[LAK on r²SCAN geometries] amorphous indium gallium zinc oxide with an atomic ratio of In:Ga:Zn = 1:4:1, O atom (bonded to 1 In, 1 Ga and 2 Zn; to 1 In, 1 Ga and 1 Zn without the defect; 2.27 Å from the defect) at interstitial H (charge -1; as H on metal; nearest metals Ga at 1.7 Å, Ga at 1.8 Å, Ga at 2.6 Å, Zn at 2.7 Å and In at 3.1 Å) (remark: such values missed their lab check; a learned potential made the glass; usually not the lowest form at this charge): ¹⁷O quadrupolar coupling constant C_Q = 3.42 MHz
[HSE06 on r²SCAN geometries] non-crystalline In-Ga oxide of metal composition In:Ga = 1:5, O atom (bonded to 2 Ga; 3.19 Å from the defect) at interstitial H (charge -1; as a hydroxyl; nearest metals Ga at 2.3 Å, Ga at 2.5 Å, Ga at 2.6 Å, Ga at 2.7 Å and Ga at 2.7 Å) (remark: such values missed their lab check; a learned potential made the glass; metals trap two of the electrons, and in HSE06 such forms are almost never as stable as charge +1; includes a lasting rearrangement of the glass): ¹⁷O quadrupolar coupling constant C_Q = 5.93 MHz
[HSE06 on r²SCAN geometries] non-crystalline In-Ga oxide of metal composition In:Ga = 1:1, O atom (bonded to 1 In and 2 Ga; to 2 In and 2 Ga without the defect; 3.32 Å from the defect) at interstitial H (charge -1; as a hydroxyl; nearest metals In at 2.4 Å, Ga at 2.4 Å, Ga at 2.5 Å, Ga at 2.8 Å and Ga at 3.1 Å) (remark: such values missed their lab check; a learned potential made the glass; it may ionize in a larger cell; metals trap two of the electrons, and in HSE06 such forms are almost never as stable as charge +1): ¹⁷O quadrupolar coupling constant C_Q = 4.27 MHz
[r2SCAN] non-crystalline In-Zn oxide of metal composition In:Zn = 5:1, O atom (bonded to 2 In and 1 Zn; 3.63 Å from the defect) at an O vacancy holding one H (charge +1; as H on metal; the missing O was bonded to 3 In; nearest metals In at 2.0 Å, In at 2.3 Å, In at 2.3 Å, Zn at 3.0 Å and In at 3.4 Å) (remark: such values missed their lab check; a learned potential made the glass): ¹⁷O quadrupolar coupling constant C_Q = 3.33 MHz, asymmetry parameter of the nuclear quadrupole interaction = 0.43
[r2SCAN] amorphous InGaZnO4 of low density (5.24 g/cm³), O atom (bonded to 1 In and 3 Zn; 2.81 Å from the defect) at an O vacancy with one H 2.1 Å away (charge -1; as H on metal; the missing O was bonded to 2 Ga and 1 Zn; the metals nearest to the vacant site are Ga at 1.4 Å, Ga at 1.4 Å, Zn at 1.9 Å, Ga at 3.8 Å and In at 3.8 Å) (remark: such values missed their lab check; a learned potential made the glass; metals trap two of the electrons, and in HSE06 such forms are almost never as stable as charge +1): ¹⁷O quadrupolar coupling constant C_Q = 1.02 MHz, asymmetry parameter of the nuclear quadrupole interaction = 0.84
[r2SCAN] amorphous indium gallium zinc oxide with an atomic ratio of In:Ga:Zn = 3:2:1, O atom (bonded to 2 In and 2 Ga; 3.90 Å from the defect) at an O vacancy holding one H (charge -1; as H on metal; the missing O was bonded to 1 In, 1 Ga and 1 Zn; nearest metals In at 1.9 Å, Ga at 2.0 Å, Zn at 2.4 Å, In at 2.5 Å and Ga at 3.0 Å) (remark: such values missed their lab check; a learned potential made the glass; it may ionize in a larger cell; metals trap two of the electrons, and in HSE06 such forms are almost never as stable as charge +1; includes a lasting rearrangement of the glass): ¹⁷O quadrupolar coupling constant C_Q = -3.04 MHz, asymmetry parameter of the nuclear quadrupole interaction = 0.83
[LAK on r²SCAN geometries] non-crystalline Ga-Zn oxide of metal composition Ga:Zn = 5:1, O atom (bonded to 3 Ga; 2.64 Å from the defect) at interstitial H (charge -1; as H on metal; nearest metals Ga at 1.6 Å, Ga at 2.1 Å, Ga at 2.5 Å, Ga at 3.0 Å and Ga at 3.7 Å) (remark: such values missed their lab check; a learned potential made the glass; usually not the lowest form at this charge; includes a lasting rearrangement of the glass; the sign means little, as η is near 1): ¹⁷O quadrupolar coupling constant C_Q = -4.36 MHz
[r2SCAN] amorphous indium gallium zinc oxide with an atomic ratio of In:Ga:Zn = 1:3:6, O atom (bonded to 1 Ga and 3 Zn at 1.86 to 2.03 Å), defect-free quenched configuration #6 (remark: such values missed their lab check; a learned potential made the glass): ¹⁷O quadrupolar coupling constant C_Q = 2.94 MHz, asymmetry parameter of the nuclear quadrupole interaction = 0.69
[HSE06 on r²SCAN geometries] non-crystalline In-Ga oxide of metal composition In:Ga = 1:2, O atom (bonded to 2 In and 2 Ga; to 2 In and 1 Ga without the defect; 3.77 Å from the defect) at an O vacancy (charge +2; the missing O was bonded to 3 In and 1 Ga; nearest metals In at 2.3 Å, In at 2.3 Å, Ga at 2.5 Å, In at 2.9 Å and Ga at 3.6 Å) (remark: such values missed their lab check; a learned potential made the glass; includes a lasting rearrangement of the glass): ¹⁷O quadrupolar coupling constant C_Q = 3.14 MHz
[HSE06 on r²SCAN geometries] non-crystalline Ga-Zn oxide of metal composition Ga:Zn = 1:1, O atom (bonded to 1 Ga and 2 Zn; 3.12 Å from the defect) at an O vacancy (charge 0; the missing O was bonded to 1 Ga and 2 Zn; nearest metals Ga at 1.5 Å, Zn at 1.6 Å, Zn at 1.7 Å, Zn at 3.5 Å and Zn at 3.6 Å) (remark: such values missed their lab check; a learned potential made the glass): ¹⁷O quadrupolar coupling constant C_Q = 4.23 MHz
[HSE06 on r²SCAN geometries] non-crystalline In-Ga oxide of metal composition In:Ga = 2:1, O atom (bonded to 4 In at 2.13 to 2.27 Å), defect-free quenched configuration #3 (remark: such values missed their lab check; a learned potential made the glass; the sign means little, as η is near 1): ¹⁷O quadrupolar coupling constant C_Q = 2.93 MHz
[HSE06 on r²SCAN geometries] amorphous In-Ga-Zn oxide (In:Ga:Zn = 3:1:2), O atom (bonded to 3 Ga; 2.55 Å from the defect) at an O vacancy with one H 2.0 Å away (charge -1; as H on metal; the missing O was bonded to 3 In; the metals nearest to the vacant site are In at 1.7 Å, In at 1.7 Å, In at 2.2 Å, Ga at 3.6 Å and Ga at 3.6 Å) (remark: such values missed their lab check; a learned potential made the glass; metals trap two of the electrons, and in HSE06 such forms are almost never as stable as charge +1): ¹⁷O quadrupolar coupling constant C_Q = 6.17 MHz
[r2SCAN] amorphous In-Ga-Zn oxide (In:Ga:Zn = 4:1:1), O atom (bonded to 3 In at 2.06 to 2.14 Å), defect-free, quenched sample 6 (remark: such values missed their lab check; a learned potential made the glass): ¹⁷O quadrupolar coupling constant C_Q = 4.06 MHz, asymmetry parameter of the nuclear quadrupole interaction = 0.21
[HSE06 on r²SCAN geometries] non-crystalline In-Zn oxide of metal composition In:Zn = 2:1, O atom (bonded to 3 In and 1 Zn at 1.95 to 2.33 Å), defect-free quenched configuration #6 (remark: such values missed their lab check; a learned potential made the glass): ¹⁷O quadrupolar coupling constant C_Q = 1.41 MHz
[LAK on r²SCAN geometries] amorphous Ga-Zn oxide (Ga:Zn = 1:2), O atom (bonded to 1 Ga and 2 Zn; 3.33 Å from the defect) at an O vacancy (charge +2; the missing O was bonded to 3 Zn; nearest metals Zn at 2.1 Å, Zn at 2.7 Å, Zn at 2.7 Å, Ga at 3.2 Å and Zn at 3.3 Å) (remark: such values missed their lab check; a learned potential made the glass; includes a lasting rearrangement of the glass): ¹⁷O quadrupolar coupling constant C_Q = 4.93 MHz
[r2SCAN] amorphous Ga-Zn oxide (Ga:Zn = 1:5), O atom (bonded to 1 Ga and 2 Zn at 1.81 to 1.98 Å), defect-free, quenched sample 6 (remark: such values missed their lab check; a learned potential made the glass): ¹⁷O quadrupolar coupling constant C_Q = 3.90 MHz, asymmetry parameter of the nuclear quadrupole interaction = 0.18